Computed values

Compound & Space group & System & Theory & Remark & Result \\
\hline
tantalum(III) nitride (TaN) & No. 225 & freestanding nanowire (growth direction [110], diameter 1.02 nm), 24-atom Ta12N12 repeat unit & r²SCAN & magnetic here, unlike the bulk, perhaps spuriously; another spin state competes & maximum magnetic moment per atomic site 0.43 μ_B; minimum local magnetic moment (negative if antiparallel to the largest) -0.06 μ_B; sum of local magnetic moments per 24-atom cell 0.75 μ_B \\
indium monophosphide (InP) & No. 216 & brittle cleavage parallel to the (111) crystallographic plane, cleavage between adjacent In and P planes spaced 2.56 Å apart & r²SCAN & - & max. atomic magnetic moment (rigid opening displacement δ = 1.9 Å) 0.13 μ_B; max. atomic magnetic moment (rigid opening displacement δ = 2.6 Å) 0.18 μ_B; max. atomic magnetic moment (rigid opening displacement δ = 3.6 Å) 0.20 μ_B \\
OsAl & No. 221 & freestanding 0.21 nm (110) film, 1-atom-thick layer & r²SCAN & the relaxation wasn't fully converged; magnetic here, unlike the bulk, perhaps spuriously & maximum magnetic moment per atomic site 1.59 μ_B; minimum local magnetic moment (negative if antiparallel to the largest) -0.04 μ_B; sum of local magnetic moments per 2-atom cell 1.55 μ_B \\
Rh & Fm-3m & cleavage through a sheet of W on Rh sites in the (111) plane, 4.0 W per nm² or 1 per 4 primitive cells of the plane, neutral cell, cut between atomic planes 2.19 Å apart & r²SCAN & r2SCAN probably overstates the clean faces' magnetism & max. atomic magnetic moment (rigid opening displacement δ = 1.4 Å) 0.45 μ_B; max. atomic magnetic moment (rigid opening displacement δ = 2.2 Å) 0.50 μ_B; largest site magnetic moment with the two halves moved rigidly far apart 0.45 μ_B \\
Os2Al3 & No. 139 & freestanding nanowire (growth direction [100], diameter 0.63 nm), 7-atom Al4Os3 repeat unit & PBEsol on rescaled r2SCAN geometries & functionals differ widely on its moments & maximum magnetic moment per atomic site 0.12 μ_B; minimum local magnetic moment (negative if antiparallel to the largest) 0.00 μ_B; sum of local magnetic moments per 7-atom cell 0.27 μ_B \\
molybdenum monophosphide (MoP) & No. 187 & freestanding 1.13 nm (11-20) film, 7 atomic planes, ordered array of 5.6 O adatoms per nm² on the upper surface & PBEsol on rescaled r2SCAN geometries & functionals differ widely on its moments & maximum magnetic moment per atomic site 0.00 μ_B \\
MgAl2O4 & Fd-3m & cleavage on the (100) plane, spinel structure, cut between atomic planes 0.90 Å apart, with O outermost on one side and Mg on the other & r²SCAN & may depend on the slab's thickness & largest site magnetic moment with the two halves moved rigidly far apart 0.24 μ_B \\
titanium disilicide (TiSi2) & No. 70 & freestanding nanowire (growth direction [001], diameter 1.28 nm), axes chosen so that a < b < c, 78-atom Ti26Si52 repeat unit & RPBE on rescaled r2SCAN geometries & partly reconstructed from the ideal cut; functionals differ widely on its moments & maximum magnetic moment per atomic site 0.38 μ_B; minimum local magnetic moment (negative if antiparallel to the largest) -0.34 μ_B; sum of local magnetic moments per 78-atom cell 0.06 μ_B \\
cobalt metal (Co) & No. 194 & cleavage fracture along a (0001) sheet of F_i defects, fluorine sheet concentration 4.78/nm², equivalent to 1 in every 4 primitive planar cells, neutral supercell, split at an interlayer distance of 1.98 Å & GGA-PBEsol & - & max. atomic magnetic moment (rigid opening displacement δ = 2.2 Å) 1.81 μ_B; largest site magnetic moment with the two halves moved rigidly far apart 1.81 μ_B \\
vanadium disilicide (VSi2) & No. 180 & freestanding nanowire (growth direction [0001], diameter 0.61 nm), 15-atom V5Si10 repeat unit & RPBE on rescaled r2SCAN geometries & partly reconstructed from the ideal cut; functionals differ widely on its moments; its moments gain little, and may vanish with more k-points & maximum magnetic moment per atomic site 0.56 μ_B; minimum local magnetic moment (negative if antiparallel to the largest) -0.03 μ_B; sum of local magnetic moments per 15-atom cell 0.74 μ_B \\
triniobium aluminide (Nb3Al) & No. 223 & freestanding 1.5 nm (100) film, 11-layer slab, Al/Nb-terminated on both sides & RPBE on rescaled r2SCAN geometries & functionals differ widely on its moments & maximum magnetic moment per atomic site 0.00 μ_B \\
tantalum heminitride (Ta2N) & No. 164 & freestanding nanowire (growth direction [2-1-10], diameter 0.58 nm), 6-atom Ta4N2 repeat unit & r²SCAN & magnetic here, unlike the bulk, perhaps spuriously & maximum magnetic moment per atomic site 0.57 μ_B; minimum local magnetic moment (negative if antiparallel to the largest) 0.00 μ_B; sum of local magnetic moments per 6-atom cell 1.24 μ_B \\
Re & P63/mmc & free-standing 0.46 nm diameter [0001] nanowire, 5 atoms per repeat & PBEsol on rescaled r2SCAN geometries & the relaxation wasn't fully converged & maximum magnetic moment per atomic site 0.38 μ_B; minimum local magnetic moment (negative if antiparallel to the largest) -0.05 μ_B; sum of local magnetic moments per 5-atom cell 0.74 μ_B \\
TiSi & Pnma & free-standing 0.48 nm diameter [001] nanowire, 6 atoms per repeat, as Ti3Si3 & r²SCAN & partly reconstructed from the ideal cut; magnetic here, unlike the bulk, perhaps spuriously; functionals differ widely on its moments; another spin state competes & maximum magnetic moment per atomic site 0.98 μ_B; minimum local magnetic moment (negative if antiparallel to the largest) -0.05 μ_B; sum of local magnetic moments per 6-atom cell 2.78 μ_B \\
titanium trialuminide (Al3Ti) & No. 139 & freestanding nanowire (growth direction [001], diameter 0.75 nm), D0₂₂ phase, 24 atoms per 1D unit cell, Al18Ti6 & PBEsol on rescaled r2SCAN geometries & partly reconstructed from the ideal cut & maximum magnetic moment per atomic site 0.99 μ_B; minimum local magnetic moment (negative if antiparallel to the largest) -0.96 μ_B; sum of local magnetic moments per 24-atom cell 1.46 μ_B \\